Calculated properties

Zr₂Cu₄SiGe₃ (Amm2, #38) | MACE-MPA-0 (machine-learned potential) | transverse speed of sound in a polycrystal 2.666 km/s | elastic Debye temperature 358.5 K
Mg₂Y₂LuIn (P3̄m1, #164) | HSE06 | bulk modulus 51 GPa
Li2PbGeS3Se (Cm), -1% biaxial strain in the (010) plane | LAK | computed band gap 2.69 eV
FrRuCl2F4 (P-1) | r2SCAN (remark: not the ground state) | shear modulus (Hill average) 5.65 GPa | Young's modulus (Hill average) 14.66 GPa | highest zone-centre vibration of the computed cell 620.4 cm⁻¹ | largest spin moment on one atom 1.775 μB | Poisson's ratio (Hill average) 0.298 | longitudinal speed of sound in a polycrystal 2.127 km/s
TaTiN (P4/nmm, #129) | HSE06 | density of states within about 0.2 eV of the Fermi level 0.420 states/eV per atom
Cu3Mn (R-3m) | PBEsol (remark: not the ground state; without LO-TO splitting) | highest zone-center phonon frequency 277 cm⁻¹
La2PdAgGe2 (P-6m2) | r2SCAN | resistivity times mean free path, ρλ (along c) 236.3 10⁻¹⁶ Ω m²
delafossite PdCoO₂, +1.5% strain along the [0001] axis, no transverse cell relaxation | PET-OMat-S (machine-learned potential) | lowest optical phonon at the zone centre (negative if imaginary) 155.0 cm⁻¹
SrAlF₆ (Fm3̄m, #225), +1.2% equibiaxial strain in (001) | HSE06 | lowest optical phonon at the zone centre (negative if imaginary) 47.88 cm⁻¹
Nb₂VMn₃ (P4/mmm, #123), +3% equibiaxial strain in (110) | MACE-MPA-0 (machine-learned potential) | lowest optical phonon at the zone centre (negative if imaginary) 75.72 cm⁻¹
ZrAuCu₄ (F4̄3m, #216), -1.6% equibiaxial strain in (111) | EAM (force field) (remark: without LO-TO splitting) | highest zone-center phonon frequency 371 cm⁻¹
lithium indium oxide (LiInO₂) (I4̄2d, #122) | r2SCAN | volume 12.8 Å³ per atom
wurtzite indium antimonide (P6₃mc, #186), -4.5% equibiaxial strain in (0001) | PBEsol | energy relative to the unstrained cell 43.45 meV/atom | mean in-plane stress, positive in tension -4.685 GPa
GaAl₆As₇ (R3m, #160) | GFN1-xTB (tight binding) | lowest optical phonon at the zone centre (negative if imaginary) 30.16 cm⁻¹
Zn₂Hg₂SSe₂Te (Pmm2, #25) | PET-OMAD-S (machine-learned potential) | shear modulus (Hill average) 19.51 GPa | Young's modulus (Hill average) 52.31 GPa | highest zone-centre vibration of the computed cell 253.0 cm⁻¹ | energy of mixing from Hg4SSe2Te and Zn4SSe2Te in the Pmm2 structure 16.59 meV/atom | Poisson's ratio (Hill average) 0.340 | longitudinal speed of sound in a polycrystal 3.435 km/s
Ta₂Ru (P4/mmm, #123) | WC | computed band gap 0.00 eV
indium vanadate (InVO₄) (Pnc2, #30) | PBEsol+DMFT | computed band gap 2.94 eV
HgMnPd (P4/nmm, #129) | SevenNet-l3i5 (machine-learned potential) (remark: not the ground state; doubtful: it relaxed to a cell whose proportions differ from the given one's by over 8%) | formation energy -0.15 eV per atom
InGaAl₂O₆ (R3̄, #148) | LDA | computed smallest direct gap 3.368 eV
K₂TaSCl₅ (I4mm, #107) | N12 (remark: doubtful) | mean electron effective mass 1.64 electron masses
ordered GeTe₀.₅Se₁.₅ (P3̄m1, #164) | HSE06 (remark: doubtful: it includes the strain energy of another functional's geometry) | formation energy 0.07 eV per atom
AgCuAl2 (R3m) | PBEsol | elastic constant C33 226.1 GPa | elastic constant C44 40.56 GPa | Drude plasma energy (mean over directions) 7.333 eV | Drude plasma energy (in the basal plane) 7.462 eV | Drude plasma energy (along c) 7.068 eV | resistivity times mean free path, ρλ (mean over directions) 9.254 10⁻¹⁶ Ω m²
KIn₂ClBr₂ (I4/mmm, #139) | evGW@r²SCAN | computed band gap 2.95 eV
WAlO₄ (C2/m, #12) | r2SCAN | computed band gap 1.41 eV
NbRhNi₂ (P4/mmm, #123) | SevenNet-l3i5 (machine-learned potential) | shear modulus (Hill average) 60.41 GPa | Young's modulus (Hill average) 166.6 GPa | elastic constant C11 309.1 GPa | elastic constant C12 205.4 GPa | elastic constant C13 192.6 GPa | elastic constant C33 270.9 GPa
Cd₃HgS₃Te (Pc, #7) | Stillinger-Weber (force field) | bulk modulus 57 GPa
AgAu₅Ga₂ (I4/mmm, #139) | r2SCAN | lowest optical phonon at the zone centre (negative if imaginary) -48.15 cm⁻¹
Au₃Ni (P6₃/mmc, #194) | PBEsol | formation energy 0.08 eV per atom
AlN (F-43m), +2.4% shear strain between [001] and [110] | r2SCAN | lowest optical phonon at the zone centre (negative if imaginary) 654.0 cm⁻¹
CsYO₂ (P6₃/mmc, #194) | r2SCAN | lattice constant a 3.537 Å | lattice constant c 13.67 Å | density 5.691 g/cm³ | mean distance to the nearest neighbour 2.516 Å
ordered Hf₀.₅Ti₀.₅Ge₂ (Amm2, #38), ε_biax = +2.4% in the (001) plane, all other strains zero | r2SCAN | density of states within about 0.2 eV of the Fermi level 0.320 states/eV per atom | energy relative to the unstrained cell 17.65 meV/atom | mean in-plane stress, positive in tension 6.494 GPa
MgZrAu2 (P63/mmc) | PET-MAD-S 1.6 (machine-learned potential) | shear modulus (Hill average) 47.78 GPa | Young's modulus (Hill average) 125.3 GPa | elastic constant C11 174.8 GPa | elastic constant C12 80.80 GPa | elastic constant C13 61.47 GPa | elastic constant C33 242.1 GPa